Calculated properties

formula; space group; system; method; surface energy [J/m2]
AsLaRh₂Sb(100) slab; P4/nmm; 4.4 Å thick film; r2SCAN; 1.0